{"formula": "ε-dititanium nitride", "case": "point defect V_N[0], 24-atom supercell, N-rich conditions", "xc": "DFT-PBE", "defect formation energy [eV]": 4.2}
{"formula": "NiRuGe₄", "sg": "R3̄m", "case": "point defect Ru_Ni[0], 24-atom supercell, referenced to the pure elements", "xc": "DFT-r2SCAN", "remark": "doubtful: it includes the strain energy of another functional's geometry", "defect formation energy [eV]": 0.3}
{"formula": "ordered Al₀.₇₅Ga₀.₂₅P", "sg": "P4̄3m", "case": "point defect V_P[0], 32-atom supercell, referenced to the pure elements", "xc": "DFT-r2SCAN", "remark": "doubtful: it includes the strain energy of another functional's geometry", "defect formation energy [eV]": 4.6}
{"formula": "Ge₃Si₂C₃", "sg": "P3m1", "case": "point defect Oᵢ[0], 32-atom supercell, referenced to the pure elements", "xc": "DFT-PBEsol", "remark": "doubtful: it includes the strain energy of another functional's geometry", "defect formation energy [eV]": -1.9}
{"formula": "Zr3PtS8", "sg": "R-3m", "case": "neutral Pt-on-Zr antisite, 24-atom cell, from the pure elements", "xc": "r2SCAN+rVV10", "remark": "doubtful: it includes the strain energy of another functional's geometry", "defect formation energy [eV]": 4.5}
{"formula": "ordered GeS₀.₂Te₀.₈", "sg": "Cm", "case": "point defect V_Te[0] (site 4 of 4), 30-atom supercell, referenced to the pure elements", "xc": "PET-OMAD-S (machine-learned potential)", "defect formation energy [eV]": 2.2}
{"formula": "delta-MoN", "sg": "P63mc", "case": "neutral N vacancy (site 2 of 2), 32-atom cell, Mo-rich", "xc": "DFT-PBEsol", "defect formation energy [eV]": 0.8}
{"formula": "BiSb₃SeTe₅", "sg": "Cm", "case": "point defect V_Sb[0] (site 3 of 3), 30-atom supercell, referenced to the pure elements", "xc": "PBE+D3(BJ)", "defect formation energy [eV]": 1.8}
{"formula": "HfTiCN", "sg": "R3m", "case": "point defect Hᵢ[0], 28-atom supercell, referenced to the pure elements", "xc": "DFT-PBE", "defect formation energy [eV]": 1.2}
{"formula": "Al₅GaP₆", "sg": "C222", "case": "point defect Al_P[0] (next to 3 Al and 1 Ga), 24-atom supercell, referenced to the pure elements", "xc": "PW91", "remark": "doubtful: it includes the strain energy of another functional's geometry", "defect formation energy [eV]": 3.7}
{"formula": "SnZrHf₂O₈", "sg": "Fmm2", "case": "point defect Snᵢ[0], 24-atom supercell, referenced to the pure elements", "xc": "DFT (LDA)", "remark": "doubtful: it includes the strain energy of another functional's geometry", "defect formation energy [eV]": 7.5}
{"formula": "aluminum phosphate", "sg": "I4̄", "case": "point defect V_P[0], biaxially strained by -1.5% in the (001) plane, supercell of 48 atoms, pure-element chemical potentials", "xc": "DFT-PBEsol", "defect formation energy [eV]": 17.0}
{"formula": "ordered SnSe₀.₅S₁.₅", "case": "point defect S_Se[0] in a sheet, 36-atom supercell, referenced to the pure elements", "xc": "DFT-PBE", "defect formation energy [eV]": -0.1}
{"formula": "SnGeSeTe", "sg": "Pm", "case": "point defect V_Se[0] (next to 3 Ge), 32-atom supercell, referenced to the pure elements", "xc": "MACE-MPA-0 (machine-learned potential)", "remark": "doubtful: it includes the strain energy of another functional's geometry", "defect formation energy [eV]": 2.0}
{"formula": "TiMoS3Se", "sg": "P3m1", "case": "neutral Se-on-S antisite (site 2 of 3), 24-atom cell, from the pure elements", "xc": "PBE+D3(BJ)", "defect formation energy [eV]": 0.4}
{"formula": "NbTaO₅", "sg": "Pm", "case": "point defect V_O[0] (next to 2 Nb and 1 Ta), 28-atom supercell, referenced to the pure elements", "xc": "DFT (LDA)", "defect formation energy [eV]": 6.0}